Simulation summary

With HSE06, we obtain for a Si atom (bonded to 3 C at 1.85 to 1.88 Å; 2.0 Å from the defect's centre; 3.2 Å into the 4H-SiC from the interface at the Si face (0001) of 4H-SiC) at a C vacancy (charge +2; 3.8 Å into the 4H-SiC from the interface at the Si face (0001) of 4H-SiC) in a stack of 4H-SiC/SiO2 heterostructure formed on the polar faces (remark: one small model of the interface) an IAO atomic charge of silicon in the electronic ground state of 0.91 e.